DFT results

ordered In0.5Ga0.5S, free-standing 2D crystal, parallel-stacked bilayer with S in the hollow position by HSE06@PBE (remark: doubtful) -> conduction band minimum below the vacuum level 3.9 eV